transition-state theory on rev-vdW-DF2//r2SCAN+rVV10 gives the reaction O-H* + AlEt3 → O-AlEt2* + C2H6 (AlEt3 = triethylaluminium) at a full inhibitor layer of (dimethylamino)trimethylsilane (bound by SiMe3(NMe2) + H* → SiC3H9* + C2H7N; 2.8 per nm²), less one molecule per cell, on amorphous SiO$_2$ film surface with an areal OH density of 4.1/nm² (1.45 nm² surface unit cell, gas-phase pressure of 10 Pa) (remark: not checked against measurements; one patch of a glass that a learned potential made; the slab has a lower form; with estimated vibrations) an Arrhenius activation energy referenced to the adsorbed state at 250 °C of 0.64 eV, a log10(k/s⁻¹) from the adsorbed state at 250 °C of 6.9, a lg(k$_{rev}$/s⁻¹), T = 250 °C of -10.8, a k$_B$ T² d ln k$_{des}$/dT for the gaseous product at 250 °C of 0.19 eV, a log10 of the desorption rate constant of the gaseous product in s⁻¹ at 250 °C of 12.8 and a log10 of the reaction probability per surface collision at 250 °C of -4.5.